| compound | symmetry | case | theory | remark | result |
|---|---|---|---|---|---|
| monoclinic Al3 Cd2 V1 Zn1 | C2/m, monoclinic | - | DFT-PBEsol | - | density of states within about 0.2 eV of the Fermi level 0.320 states/eV per atom |
| ScSbTe3 | Cmc21 | - | r²SCAN+D3(BJ) | - | energy of formation -0.8 eV/atom |
| orthorhombic Cd1 Mn1 S1 Se1 | Pmm2, orthorhombic | - | DFT-PBEsol | - | lowest optical phonon at the zone centre (negative if imaginary) 39.04 cm⁻¹ |
| triclinic Ag3 Br1 Cl2 Te6 | P1, triclinic | - | DFT (LDA) | doubtful: it includes the strain energy of another functional's geometry | energy of formation -0.2 eV/atom |
| CdMg5Se6 | P3m1 | - | DFT-r2SCAN | - | shear modulus (Hill average) 17.40 GPa; Young's modulus (Hill average) 46.84 GPa; elastic constant C11 79.36 GPa; elastic constant C12 38.80 GPa; elastic constant C13 33.48 GPa |
| orthorhombic Mg2 O3 V1 | Immm, orthorhombic | ε_[010] = +1%, uniaxial | PET-OMat-S+D3(BJ) (machine-learned potential) | - | energy relative to the unstrained cell 0.968 meV/atom; uniaxial stress, positive in tension 3.023 GPa |
| Cd2Zn3Te5 | I-4m2 | - | SCAN+rVV10 | - | mean electron mass 0.09 m_e |
| Ca4Ti3O10 | I4/mmm | - | rigid-ion Morse (force field) | - | volume 12 Å³/atom |